Computed values

We ran r²SCAN on HSE06 geometries on nickel on the gallium site (Ni_Ga) in hexagonal gallium mononitride (charge 0, spin 3/2, about C3v symmetry, nucleus: Ga with 4 N at 1.95 Å, 5.18 Å from the atom with the most spin) and found that its quadrupole coupling eQVzz/h of ⁶⁹Ga is 1.70 MHz and its net spin on the atom (in its Voronoi cell) is -0.001 electrons.